r2SCAN shifted to the HSE06 gap run on monoclinic SrCu(TeO3)2 in C2/c finished: refractive index extrapolated to infinite wavelength = 1.89, electronic contribution to the dielectric constant = 3.58, index of refraction n for 589 nm light = 1.93, birefringence Δn at long wavelengths = 0.141, optical birefringence at 589 nm = 0.163, Abbe value = 29
r²SCAN run on gamma-TiH in P42/mmc finished: mean Bader effective charge Q_B of Ti = 0.90 e, mean Bader effective charge Q_B of H = -0.88 e